First-principles data

When ordered Mg0.5Zn0.5O (10-10) (R-3m) (film thickness 5.2 Å) is calculated with DFT-PBEsol, the surface energy σ is 1.76 J/m². When Cl substituting for Se (site 5 of 5) in TiSn2SSe5 (P3m1) (1 in 20) is calculated with DFT (LDA), the substitutional energy is -0.97 eV.